Calculated properties

With r2SCAN solubilities by mass action, with pair-diffusion equations, we obtain for 30 nm of Ge with 2×10¹⁹ cm⁻³ P on 1×10¹⁷ cm⁻³ Ga, after 200 s at 600 °C an active dopant concentration at the surface of 1.85 10¹⁹ cm⁻³.
With r2SCAN solubility by mass action in a pair-diffusion simulation, we obtain for the junction formed by annealing 20 nm of Si containing 4×10²⁰ cm⁻³ As over a background doping of 1×10¹⁸ cm⁻³ Ga for 0.02 s at 1200 °C an active dopant concentration at the surface of 16.5 10¹⁹ cm⁻³.
Calculations on 20 nm of Si with 1×10²¹ cm⁻³ P on 1×10¹⁸ cm⁻³ B, after 0.0015 s at 1250 °C with r2SCAN solubility by mass action in a pair-diffusion simulation yield an active dopant concentration at the surface of 33.8 10¹⁹ cm⁻³.
Calculations on 22 nm of Si with 6×10²⁰ cm⁻³ As on 3×10¹⁸ cm⁻³ B, after 0.04 s at 1250 °C with 0.5 times the interstitials with r2SCAN solubility by mass action in a pair-diffusion simulation yield an active dopant concentration at the surface of 17.4 10¹⁹ cm⁻³.
With r2SCAN solubilities by mass action, with pair-diffusion equations, we obtain for 100 nm of Ga-doped Ge (4×10²⁰ cm⁻³) on Sb-doped Ge (1×10¹⁶ cm⁻³) annealed at 780 °C for 0.069 s an active dopant concentration at the surface of 39.8 10¹⁹ cm⁻³.
With r2SCAN solubility by mass action in a pair-diffusion simulation, we obtain for 42 nm thick Si layer doped with 5×10²⁰ cm⁻³ P on a substrate with 1×10¹⁷ cm⁻³ In after annealing for 0.0018 s at 1250 °C with the interstitial concentration multiplied by 0.6 an active dopant concentration at the surface of 31.4 10¹⁹ cm⁻³.
Calculations on 80 nm P-doped Ge (5×10¹⁹ cm⁻³) on Al-doped Ge (1×10¹⁶ cm⁻³) after annealing at 560 °C for 10000 s with VASP (LDA) yield an active dopant concentration at the surface of 1.80 10¹⁹ cm⁻³.